formula; space group; system; functional; result
AgNaBr2; R-3m; on the lattice of AgNaCl2; PBEsol; "minimum optical phonon frequency ω_min at the Γ point (imaginary modes negative) 97.20 1/cm; mean electronic dielectric constant ε∞ 4.458; n_avg (long-wavelength limit, mean over directions) 2.111; double refraction (ne − no) -0.074"
hcp Li; P6₃/mmc, #194; +1% uniaxial strain along [11-20]; MEAM (force field); minimum optical phonon frequency ω_min at the Γ point (imaginary modes negative) 124.5 1/cm
thallium tin sulfide Tl₄SnS₄; P-43m, #215; -; LDA; minimum optical phonon frequency ω_min at the Γ point (imaginary modes negative) 23.08 1/cm
HfO2; P-3m1; -; r²SCAN+rVV10; minimum optical phonon frequency ω_min at the Γ point (imaginary modes negative) 283.4 1/cm
1T-HfS₂; -; -; optB88-vdW; minimum optical phonon frequency ω_min at the Γ point (imaginary modes negative) 145.6 1/cm
Li2NbAsO6; R3; -; MACE-MPA-0 (machine-learned potential); minimum optical phonon frequency ω_min at the Γ point (imaginary modes negative) 128.1 1/cm
HfSSe; C2/m, #12; +1.5% shear strain between [010] and [001]; optB88-vdW; minimum optical phonon frequency ω_min at the Γ point (imaginary modes negative) 51.72 1/cm
intermetallic ZrTi₂; P6/mmm, #191; +1.5% biaxial strain in the (0001) plane, other dimensions held; SevenNet-0 (machine-learned potential); minimum optical phonon frequency ω_min at the Γ point (imaginary modes negative) -52.40 1/cm